Calculated properties

Calculations on Co15AgSn4 (P4/mmm) with r2SCAN meta-GGA (remark: doubtful) yield a compression modulus of 141 GPa. Calculations on ordered LaInSe₀.₅S₂.₅ (Cm) with PET-OMat-S+D3(BJ) (machine-learned potential) yield a compression modulus of 42 GPa. With r2SCAN meta-GGA, we obtain for MgZrIrRh (P4̄2m) a compression modulus of 172 GPa. Calculations on PdFe₈Pt₃ (P2/m) with r2SCAN meta-GGA yield a compression modulus of 192 GPa. Calculations on IrGe (C2/m) with r2SCAN meta-GGA yield a compression modulus of 201 GPa. Calculations on AlCoNiCu (Pmmm) with DFT (PBEsol) yield a compression modulus of 190 GPa. With MACE-MPA-0 (machine-learned potential), we obtain for BaPd₂Si₂ (P4/nmm) a compression modulus of 37 GPa. Calculations on IrCuNi2Al4 (R-3m) with r2SCAN meta-GGA yield a compression modulus of 181 GPa. Calculations on KAlSe2 (I4/mcm) with r2SCAN meta-GGA yield a compression modulus of 28 GPa. With SevenNet-l3i5 (machine-learned potential), we obtain for Hf₆CdBi₂ (P6̄2m) (remark: doubtful: it relaxed to a cell whose proportions differ from the given one's by over 8%) a compression modulus of 112 GPa. Calculations on BiGaSeO₆ (P312) with HSE06 hybrid DFT yield a compression modulus of 159 GPa. With SevenNet-0 (machine-learned potential), we obtain for RbLiCdSe₂ (I4̄m2) a compression modulus of 17 GPa. Calculations on Ti₅In₄Si (P4/mmm) with MACE-MPA-0 (machine-learned potential) yield a compression modulus of 102 GPa. Calculations on 9R-BaGeO₃ with BLYP yield a compression modulus of 94 GPa. Calculations on Pb6Zn4Se4TeS5 (Pm) with PET-MAD-S 1.6 (machine-learned potential) yield a compression modulus of 44 GPa. With BEEF-vdW, we obtain for VPO5 (P4/nmm) (started as P4/n) a compression modulus of 54 GPa.